Calculations on gaseous TiCl3(hfac)⁻ (doublet, anion of: trichloro(hexafluoroacetylacetonato)titanium) with ωB97X-D3(BJ) yield a smallest chlorine–titanium–oxygen angle of 84 deg, a ∠(Cl–Ti–O)_max of 177 deg and a ∠O–Ti–O of 82 deg.